First-principles data

Task: estimate the r2SCAN+rVV10 with HSE06 band edges result for a Cd vacancy (V_Cd) in wurtzite cadmium selenide (remark: further charges may be stable).
Answer: number of unpaired spins in charge state +2 0.00, number of unpaired spins in charge state -1 1 and number of unpaired spins in charge state -2 0.00